First-principles data

According to DFT-r2SCAN, a ruthenium atom occupying a bismuth lattice site (Ru_{Bi}) in Bi₂SrO₆ (space group P3̄1m, trigonal) (25% Ru-doped) has a total magnetic moment per cell of 3 μB and a max. atomic spin moment ms of 1.701 μB.

At the r2SCAN+rVV10 level, a germanium atom occupying an oxygen lattice site (Ge_{O}) in FeLa₂LiO₆ (space group R3̄, rhombohedral) (1 in every 24 substituted) (remark: not the ground state) shows a total magnetic moment per cell of 16 μB and a max. atomic spin moment ms of 3.173 μB.